compound  space group  case  functional  result
ZrRu6P4  P-6m2  -  r²SCAN  lattice constant a 6.840 angstrom; lattice constant c 3.708 angstrom
CoCuO3  R-3  Fe substituting for Co, 1 in 8  r²SCAN  lattice constant a 4.839 angstrom; lattice constant c 13.32 angstrom; mean distance between the dopant and its 6 nearest neighbours 1.859 angstrom; change in cell volume per atom 0.576 %
Hf4PtGa3  Pmm2  -  r²SCAN  lattice constant a 3.832 angstrom; b lattice parameter 3.834 angstrom; lattice constant c 10.17 angstrom
LiC2H3O5  P1  nitrogen substitutional on oxygen (N_O) (site 4 of 5), 1 in 20  GGA-PBEsol  lattice constant a 3.428 angstrom; b lattice parameter 5.084 angstrom; lattice constant c 6.080 angstrom; mean distance between the dopant and its 2 nearest neighbours 1.191 angstrom; change in cell volume per atom 0.419 %